Simulation summary

HISS gives a substitutional Bi impurity complexed with a Si interstitial in Si-I (net spin 0 μB at charge +3 and 1 μB at charge +2) (remark: one charge is never the lowest (negative U); the pair isn't bound at some charges; the carrier changes its orbital on the way; such barriers missed their lab check, and real ones can be far lower) a Marcus activation energy for electron capture by the defect in charge state +3 of 0.34 eV, a hole capture barrier E<sub>b</sub> (classical, CCD, initial charge state q = +2) of 0.00 eV and a hole capture barrier from Marcus theory (initial charge state +2) of 0.02 eV. DFT-r2SCAN predicts that an O atom (bonded to 2 Ga and 1 Zn at 1.85 to 1.96 Å) in gallium zinc oxide (amorphous, 1 Ga per 2 Zn) (defect-free, quenched sample 4) (remark: such values missed their lab check; a learned potential made the glass) has a ¹⁷O QCC (C_Q) of 4.11 MHz and an EFG tensor asymmetry of 0.44. PBEsol ΔSCF on HSE06 geometries gives a C atom (bonded to 4 Si at 1.91 to 1.94 Å; 3.1 Å from the defect's centre; 0.5 Å into the 4H-SiC from the interface at the C face (000-1) of 4H-SiC) at a C dangling bond (backed by three Si) with N in place of the C (charge 0; 0.9 Å into the 4H-SiC from the interface at the C face (000-1) of 4H-SiC) in a stack of 4H-SiC with SiO<sub>2</sub> films on its polar faces (remark: atoms' shifts narrowly missed their lab check; one small model of the interface) a C 1s CLS vs. the same atom with the defect absent of 0.10 eV, a C 1s initial-state shift referenced to the same atom without the defect of 0.12 eV and a final-state contribution to the C 1s core-level shift relative to the same atom without the defect of -0.02 eV. RPBE on r2SCAN+rVV10 geometries predicts that one Ga atom on substrate-free graphene with a V<sub>6</sub> hole (one C6 ring removed) and one F attached to each of its 6 rim atoms (remark: the same calculation in r2SCAN+rVV10 missed its lab check; a lower state that displaces an atom of the sheet isn't counted) has an E<sub>sheet</sub> + E<sub>free</sub> atom − E<sub>sheet</sub>+atom at the most stable site of 0.36 eV and an energy at the most stable site relative to an adatom on the pristine sheet of 0.13 eV. ωB97X-D3(BJ) predicts that the gas-phase addition MoO2Cl2 + HCOOH → MoO(HCOO)(OH)Cl2 has an interatomic distance of the former H–O bond in the product of 4.00 Å, a residual H···O Mayer bond order in the product after cleavage of that bond of 0.00, an interatomic distance R(Mo-O) of the newly created bond in the product of 2.04 Å, a MBO of the newly formed Mo–O bond in the product of 1.00, an interatomic distance R(H-O) of the newly created bond in the product of 0.97 Å and a MBO of the newly formed H–O bond in the product of 0.91. LAK on r2SCAN geometries predicts that an O atom (of a hydroxyl; neighbours Ga at 1.88 Å (which has 5 O), Zn at 2.09 Å (5 O); H at 0.966 Å; 0.97 Å from the defect) at interstitial H (charge -1; as a hydroxyl; nearest metals Ga at 2.4 Å, Zn at 2.7 Å, Ga at 2.7 Å, Ga at 3.0 Å and Zn at 3.1 Å) in amorphous Ga-Zn oxide (Ga:Zn = 2:1) (remark: such values missed their lab check; a learned potential made the glass; metals trap two of the electrons) has a ¹⁷O QCC (C_Q) of -7.06 MHz and an EFG tensor asymmetry of 0.42. DD-r2SCAN predicts that vanadium (V, which isn't a vacancy) on La's site in hexagonal La2O3 in P-3m1 (net spin 2 μB at charge 0 and 3 μB at charge -1) (remark: such values missed their lab check) has a lattice relaxation energy in charge state 0, starting from the relaxed structure of charge state -1 of 2.41 eV. r2SCAN+rVV10 predicts that the band of the rock of CH3 bonded to Si (the 2nd highest in wavenumber of 3 such; 2 modes per cell) at the reacting site before the step O-SiMe3* + TiCl4 → O-TiCl3* + SiMe3Cl (earlier: SiMe3(NMe2) binds at O-H and loses NMe2 as HNMe2) on hydroxyl-terminated α-Al<sub>2</sub>O<sub>3</sub>(0001) (15.3 μ-OH/nm²) (1.4 nm² cell) (remark: such values missed their lab check in r2SCAN+rVV10) has a ν̃_harm of the band's lowest-wavenumber component of 758 cm-1 and a harmonic wave number of the uppermost mode in the band of 762 cm-1. harmonic transition-state theory on optB88-vdW//rev-vdW-DF2 predicts that the reaction RuCp2* + O* → Ru(Cp)* + cyclo[CH(O)CHCHCHCH]* on Ru(10-15) (remark: the same calculation in rev-vdW-DF2 missed its lab check on barriers; an adsorbate's ring lies on the surface, and has nearly left its metal; only an estimate, as no saddle converged) has a 300 °C reverse rate constant per site at unit coverages, log10(k/s⁻¹) of -8.0. r2SCAN+rVV10//rev-vdW-DF2 predicts that the reaction CH2CCH* → CHCCH* + H* on Rh(100) (remark: the same calculation in rev-vdW-DF2 missed its lab check) has an activation energy from the adsorbed reactant of 0.79 eV. r2SCAN+rVV10 gives a shorted capacitor of polar (Pca21) HfO2 (111) between Ru(0001) electrodes (10 cation planes thick, hcp Ru strained to fit the film, abrupt single-domain model, polarization counted from cubic fluorite) (remark: not checked against measurements) an out-of-plane electric field in the film (negative when opposite to the polarization) of 1.1 MV/cm. HSE06 at r2SCAN's lattice gives Ga on Al's site next to Si on Al's site in wurtzite AlN in P63mc (charge -1, Cs symmetry) a shortest Si–N bond length at the defect (72-site supercell, single k-point) of 1.693 Å. DFT-HSE06 predicts that the chlorine–nitrogen-vacancy complex in the vicinity of the Si(001)–Si<sub>3</sub>N<sub>4</sub> interface (0.1 Å into the Si from interface 1) (remark: one site in one model; this method missed its lab check) has an isotropic 29Si hyperfine splitting constant of the atom bearing the most spin density, in the +1 charge state of -469.4 MHz. DFT-r2SCAN gives a Ga atom (bonded to 4 O; to 5 O without the defect; 2.31 Å from the defect) at an O vacancy with one H 3.1 Å away (charge -1; as H on metal; the missing O was bonded to 3 Ga; the metals nearest to the vacant site are Ga at 1.6 Å, Ga at 2.3 Å, Ga at 2.6 Å, Ga at 3.0 Å and Zn at 3.2 Å) in amorphous In-Ga-Zn oxide (In:Ga:Zn = 1:4:1) (remark: not checked against measurements; a learned potential made the glass; it may ionize in a larger cell; metals trap two of the electrons, and in HSE06 such forms are almost never as stable as charge +1; includes a lasting rearrangement of the glass; without the cell's charged background, about 0.2 eV higher per unit of positive charge; with the core hole its sign may differ) an initial-state ΔBE(Ga 1s) vs. the Ga mean in the defect-free film of 0.03 eV and an initial-state contribution to the Ga 1s binding energy shift, referenced to the same atom with no defect present of 0.22 eV. r2SCAN+rVV10 with PBEsol's Born charges and ε∞ gives Al-substituted Ruddlesden-Popper Sr<sub>5</sub>Ti<sub>4</sub>O<sub>13</sub> containing 1 O vacancy (2 Al for Ti, 2 formula units) (lowest arrangement found, stress-free, space group C2, the ideal Ruddlesden-Popper cell's axes a ≤ b, single domain at 0 K and fixed strain) (remark: this method missed its lab check; the cell is polar, so this may be a frozen ferroelectric's response) an orientationally averaged static dielectric constant of 69.6, a static relative permittivity along the a axis of 88.8, a total (electronic + ionic) dielectric constant along b of 89.5 and a static permittivity parallel to the c axis of 30.5. r2SCAN on r2SCAN+rVV10 geometries predicts that an O atom (in C4H12NO3Si; bonded to 2 O; accepting an H bond from O) of the adsorbed product of the step O-SiH2(NHtBu)* + O3 → O-SiH(NHtBu)(OOOH)* (earlier: SiH2(NHtBu)2 binds at O-H and loses NHtBu as tBuNH2) on α-cristobalite SiO<sub>2</sub>(101) with 4.9 Q³ silanols/nm² (coverage 0.61 per nm²) (remark: the product may have lower forms) has a Bader charge on O in the ground state of -0.06 e. r2SCAN on HSE06 geometries predicts that an In atom occupying a Hf lattice site complexed with a Ta atom occupying a Hf lattice site in baddeleyite-type HfO<sub>2</sub> (charge +1, spin 1/2, about C1 symmetry, nucleus: Ta with 7 O at 1.93 to 2.25 Å, part of the defect, 3.71 Å from the atom with the most spin) (remark: transition-metal guests' couplings missed their lab check; the isotropic part lacks core polarization; in a test radical the isotropic part was over 25% off the all-electron value) has a ¹⁸¹Ta anisotropic hyperfine parameter b (A∥ = a + 2b) of 0.37 MHz. DFT-r2SCAN gives an O atom (bonded to 3 In and 1 Zn at 2.10 to 2.20 Å) in indium zinc oxide (amorphous, 2 In per 1 Zn) (defect-free, quenched sample 4) (remark: such values missed their lab check; a learned potential made the glass) a ¹⁷O QCC (C_Q) of 1.67 MHz and an EFG tensor asymmetry of 0.39. RPBE on rescaled r2SCAN geometries gives a pair of substitutional Ni and Cl atoms on the Cu sublattice of Cu in Fm-3m (108-site supercell) (remark: not checked against measurements; only an order of magnitude, with no vibrational entropy) a log10 of the equilibrium association constant K = [XY]/([X][Y]) in dilute solution at 100 °C (pair and free-solute concentrations per host atom) of 1.5 and a log10 of the equilibrium association constant K = [XY]/([X][Y]) in dilute solution at 400 °C (pair and free-solute concentrations per host atom) of 1.4. r2SCAN-D4//ωB97X-D3(BJ) gives the gas-phase ligand exchange Ir(Me-amd)(CO)2 + Zn(C2H5)2 → Ir(C2H5)(CO)2 + Zn(Me-amd)(C2H5) (Me-amd: N,N'-dimethylacetamidinate) (remark: not checked against measurements; DFT didn't confirm the whole path; the saddle lies below the separated products; part of the path wasn't followed, so the barrier may be higher) an enthalpy change from the separated reactants to the singlet activated complex at 298 K of -5.0 kJ/mol. DFT-HSE06 predicts that antisite Si on the N sublattice complexed with a Ti atom occupying a Si lattice site in β-Si<sub>3</sub>N<sub>4</sub> in P6<sub>3</sub>/m (charge 0, spin 1/2, on the N site with 3 Si at a mean 1.73 Å, about Cs symmetry, nucleus: Si with 3 N at 1.73 to 1.82 Å and 1 Ti at 2.32 Å, 2.32 Å from the atom with the most spin) (remark: the isotropic part lacks core polarization) has a ²⁹Si Fermi contact term of 69.3 MHz and a silicon-29 dipolar hyperfine coupling constant (A∥ − A<sub>iso</sub>)/2 of 2.85 MHz. rev-vdW-DF2 gives the reaction Al(iPr-amd)Cl2* → Al(iPr-amd)Cl* + Cl* on Al-terminated NiAl(100) (iPr-amd: N,N'-diisopropylacetamidinate) (remark: this method missed its lab check) an activation energy from the adsorbed reactant of 0.36 eV and an energy of the activated complex relative to the reactant in the gas phase of -2.27 eV. DFT-HSE06 gives a Si dangling bond (backed by two Si and one Ge, a model of the Pb1 centre) near the interface of SiO<sub>2</sub>/Si<sub>0.75</sub>Ge<sub>0.25</sub>(001) interface with the Si<sub>0.75</sub>Ge<sub>0.25</sub> strained to Si (1.0 Å into the Si0.75Ge0.25 from interface 1, total charge 0, reaction: Si-H + HCl → Si-Cl + H2) (remark: one path at one site in one model; not checked against measurements) a forward reaction barrier of 1.18 eV, a reverse activation energy of 0.92 eV and an energy change of the reaction (products minus reactants) of 0.26 eV. CCSD(T)//ωB97X-D3(BJ) gives the gas-phase insertion Ti(CH3)Cl3 + SiF2 → Ti(SiF2CH3)Cl3 (remark: the same calculation in ωB97M-V missed its lab check on activation energies; its basis overbinds saddles with such heavy atoms, so the barrier is probably too low) an activation enthalpy ΔH‡ at 298 K for the singlet pathway from isolated reactants of 13.8 kJ/mol. LAK + defect scattering theory gives interstitial C next to a vacancy of Al in Al3V in I4/mmm (vacancy on the 4d Al site, D022 structure) (remark: not checked against measurements; only the initial slope, as a whole at.% may add far less) an average residual resistivity per at.% over crystal directions, dilute limit of 155 μΩ cm per at.%. DFT-r2SCAN gives an O atom (bonded to 4 Zn; 3.61 Å from the defect) at an O vacancy (charge 0; the missing O was bonded to 4 Zn; nearest metals Zn at 1.7 Å, Zn at 1.8 Å, Zn at 1.9 Å, Zn at 2.1 Å and Zn at 3.2 Å) in indium zinc oxide (amorphous, 1 In per 5 Zn) (remark: not checked against measurements; a learned potential made the glass; it may ionize in a larger cell; with the core hole its sign may differ) an initial-state ΔBE(O 1s) vs. the O mean in the defect-free film of 0.00 eV and an initial-state contribution to the O 1s binding energy shift, referenced to the same atom with no defect present of 0.01 eV. LAK predicts that the Ca-Au compound CaAu<sub>2</sub> in Imma (remark: not checked against measurements) has a product of bulk resistivity and electron mean free path for current along a, with constant mean free path of 13.2 ×10⁻¹⁶ Ω m², a ρλ along the b axis at constant λ of 23.2 ×10⁻¹⁶ Ω m², a resistivity–mean free path product for transport along c, constant-λ approximation of 15.0 ×10⁻¹⁶ Ω m² and a direction-averaged ρ₀λ product (constant mean free path approximation) of 16.2 ×10⁻¹⁶ Ω m². TASK on r2SCAN+rVV10 geometries gives a shorted capacitor of polar (Pca21) Hf0.5Zr0.5O2 (001) between Si-ended CoSi2(001) electrodes (8 cation planes thick, ordered alloy, fluorite-type CoSi2 strained to fit the film, abrupt single-domain model, polarization counted from cubic fluorite, with 1/2 O removed for each outermost cation at its top interface) (remark: not checked against measurements; the electrode is strained by up to 5.1%; such voltages were far off in lab checks, mostly with the wrong sign) a V<sub>bi</sub> at D = 0 (top electron barrier minus bottom) of -0.04 V. HSE06 on r2SCAN geometries predicts that a Ga atom (bonded to 4 O; 3.52 Å from the defect) at interstitial H (charge -1; as a hydroxyl; nearest metals Ga at 2.5 Å, In at 2.7 Å, Ga at 3.1 Å, In at 3.2 Å and Ga at 3.2 Å) in indium gallium oxide (amorphous, 1 In per 2 Ga) (remark: such values missed their lab check; a learned potential made the glass; the structure isn't a minimum in HSE06; metals trap two of the electrons, and in HSE06 such forms are almost never as stable as charge +1; includes a lasting rearrangement of the glass) has a C_Q (e²qQ/h) of ⁷¹Ga of 22.1 MHz. HSE06-D3(BJ)//r2SCAN+rVV10 predicts that the etch step HCl(g) → Cl (on 1 Zr) + H (on 1 O) (HCl splitting its H-Cl bond, starting over Zr and O) on monoclinic-phase ZrO<sub>2</sub>(001) hydroxylated to 7.5 bridging OH per nm² (1.07 nm² cell) (remark: not checked against measurements) has an E<sub>rxn</sub> (product minus isolated reactants) of -1.57 eV. LDA on r2SCAN+rVV10 geometries predicts that a shorted capacitor of tetragonal (P4mm) PbTiO3 (001) between Rh(001) electrodes (16 cation planes thick, ending in TiO2 below and PbO above, fcc Rh strained to fit the film, abrupt single-domain model, at the top electrode) (remark: the same calculation in r2SCAN+rVV10 missed its lab check; carriers spilled into the film in r2SCAN+rVV10, so barriers and fields reflect a pinned band edge, not the interface; includes any change in the interface's bonding) has an n-type SBH difference between polarization states (away from minus toward the electrode) of 0.06 eV. transition-state theory on RPBE//r2SCAN+rVV10 predicts that the reaction O-H* + SnCl2 → O-SnCl* + HCl (first ligand exchange) on hydroxylated rutile SnO<sub>2</sub>(110) with 4.7 terminal OH and 4.7 bridging OH per nm² (1.29 nm² cell) (remark: r2SCAN+rVV10 missed its lab check on barriers; a lower path may exist; sensitive to the slab's thickness) has a log10 of the gas-surface reaction rate in s⁻¹ per free site at a reactant gas pressure of 1 Torr and 300 °C of -4.4 and a log10 of the gas-surface reaction rate in s⁻¹ per free site at a reactant gas pressure of 1 Torr and 400 °C of -3.6.